Crystal & Space group & Case & Theory & Remark & Result \\
\hline
tetragonal ordered MgSe0.2S0.8 & I4/mmm & (112)-oriented surface, outermost layer a half-occupied layer of MgSe, subsurface MgS & DFT-r2SCAN & - & vertical relaxation of surface magnesium (negative towards the centre of the slab) -0.04 angstrom; vertical relaxation of surface selenium (negative towards the centre of the slab) 0.33 angstrom \\
triclinic RbS2Sb & P-1 & Te atom occupying a Sb lattice site (Te_Sb), atomic position 2i: 0.28, 0.99, 0.59 & r²SCAN+rVV10 with HSE06 band edges & further charges may be stable & ε(+/-) − Ev 1.36 eV; Ec − ε(+/-) 1.33 eV \\